Calculated properties

r2SCAN predicts that a neutral Al interstitial in wurtzite AlN (P63mc) (36-atom cell) has a largest spin moment on one atom of 0.049 μB. PBEsol gives the (001) surface of ramsdellite MnO2 (Pnma, No. 62) (4.6 Å thick) (remark: not the ground state) a largest spin moment on one atom of 2.801 μB. r2SCAN+D3(BJ) predicts that a 2D sheet of tolbachite (Cl2Cu) (2-layer stack) has a largest spin moment on one atom of 0.578 μB. In experiments on H2MnO2 (P-3m1), the ordered moment is 4.9 μB (trigonal, for Mn, 4.2 K). LDA+U gives pyrochroite H2MnO2 (P-3m1, No. 164) (remark: not the ground state) a largest spin moment on one atom of 4.644 μB. r2SCAN predicts that a neutral As-on-Ga antisite in GaAlAsSb (R3m) (under +0.8% of biaxial strain in the (0001) plane (on the ordered crystal's own axes), 28-atom cell) has a largest spin moment on one atom of 0.000 μB. PBE gives the point defect N_O (next to 2 Hf and 1 Sn) in HfO4Sn (Cmmm, No. 65) (sublattice concentration 1/16) (remark: doubtful) a largest spin moment on one atom of 0.530 μB. r2SCAN gives the point defect Se_Cl in B2 ClK (sublattice concentration 1/16) (remark: doubtful: two programs disagree under PBEsol) a largest spin moment on one atom of 0.476 μB. r2SCAN predicts that the (100) surface of AgCeSb2 (P4/nmm, No. 129) (8.7 Å thick) has a largest spin moment on one atom of 0.989 μB. PBE predicts that alpha-Cl3Ti has a largest spin moment on one atom of 0.809 μB. PBE gives the (11-20) surface of AlO3Ti (R-3, No. 148) (9.9 Å thick) a largest spin moment on one atom of 0.830 μB. PBE predicts that Cr2O4Zn (I41/amd, No. 141) has a largest spin moment on one atom of 2.346 μB. PBE gives Mn substituting for Cu (site 2 of 2) in Co3Cu3Cd2N2 (P-4m2) (8.33% Mn) (remark: doubtful) a largest spin moment on one atom of 2.486 μB.